crystal; symmetry; case; method; remark; result
RbNaS; P4/nmm; Ag-for-Na substitution, 1/8 substitution; HSE06; -; "calculated maximum gap around the Fermi energy 3.066 eV; calculated energy of the lowest unoccupied state relative to the highest occupied state 3.066 eV"
ScTi4Ir5 (101) surface; P4/mmm; film 8.7 angstroms in thickness; r²SCAN+SOC; -; work function Φ 3.85 eV
Ir2SbAsTe2; P2_1; -; LAK; doubtful: it includes the strain energy of another functional's geometry; energy of mixing ΔE_mix (reference states: IrAsTe and IrSbTe, both in space group Pca21) 24.25 meV/atom
zirconium monotelluride; -; Se-for-Te substitution in a sheet, 1/18 substitution; PBEsol; -; calculated energy of the lowest unoccupied state relative to the highest occupied state 0.000 eV